Br-terminated Si(001)-(2×1), reaction H(g) + Br* → HBr(g) (abstraction by a radical) at a surface Si atom, 2.36 nm² slab cell; HSE06-D3(BJ)//r²SCAN+rVV10 with a CCSD(T) cluster correction (remark: not checked against measurements); reactant adsorption energy (negative if bound): -0.03 eV; energy of reaction between isolated reactants and isolated products: -0.29 eV; product-complex energy relative to the separated reactants (products adsorbed, not yet desorbed): -0.57 eV; desorption energy of the gaseous product: 0.28 eV
OH-terminated SiO2(101) (α-cristobalite, single silanols, 4.9 OH nm⁻²), etch step (*O)2GeF2 + H2O(g) → (*O)GeF2(OH) + *OH (H2O breaking the Ge-O back bond; once the site has reacted with 1 HF; Ge in place of the reacting Si atom), periodic slab with a lateral area of 1.63 nm²; r²SCAN+rVV10 (remark: not checked against measurements); E_ads of the reactant (negative if bound): -0.66 eV; energy of the product state with respect to the non-interacting reactants: -0.18 eV; reaction energy from separated reactants to product at the most favorable site found: -0.37 eV